TaIrPtNi (I4̄m2)
functional: GGA-PBEsol
ΔHf: -0.6 eV/atom

KSrRhF₆ (P312)
functional: r2SCAN+SOC
ΔHf: -2.9 eV/atom

In₂GaAl₃P₆ (P4̄m2)
functional: GGA-PBEsol
calculated band gap: 1.5 eV

CdO (F-43m)
functional: GGA-PBEsol
frequency of the highest optical mode at Γ in the computed cell: 456.6 cm-1

LiTiPtTl (F4̄3m)
functional: GGA-PBEsol
bulk elastic modulus: 132 GPa

MgCd₃SeTe₃ (R3m)
functional: HSE
calculated band gap: 1.7 eV

BaSrO4 (Cmmm), +0.5% biaxial strain in the (100) plane
functional: r²SCAN
a-axis length: 5.207 Å
lattice parameter b: 6.797 Å
c lattice constant: 5.247 Å
crystallographic density Dx: 5.168 g/cc
mean nearest-neighbour distance: 1.876 Å
shortest Sr–neighbor distance in the first coordination shell: 2.652 Å

CdSnP₂ chalcopyrite, +4.5% shear strain between [110] and [001]
functional: HSE
mean nearest-neighbour distance: 2.523 Å
shortest Sn–neighbor distance in the first coordination shell: 2.502 Å
maximum first-shell bond length around tin: 2.537 Å

Y₃PtAl₃Si₂ (P6̄2m)
functional: r²SCAN
cell volume per atom: 19 A^3/atom

Mg₂YNbO₆ (R3)
functional: r²SCAN
remark: doubtful
directionally averaged hole effective mass (harmonic mean): 3.953 mₑ

HfMoWC₂ (R3m), on the lattice of HfTiWC2
functional: GGA-PBEsol
mean density of states in a window of roughly ±0.2 eV centred on EF: 0.674 states/eV per atom
direction-averaged Drude plasma frequency: 4.809 eV
free-carrier plasma energy in the ab plane: 4.534 eV
free-carrier plasma energy in the c direction: 5.318 eV
ρ0λ averaged over transport directions: 8.998 10⁻¹⁶ Ω m²
in-plane ρλ product: 9.807 10⁻¹⁶ Ω m²

LaCo₃Pd₂ (Cmmm)
functional: r2SCAN+rVV10
cell volume per atom: 16 A^3/atom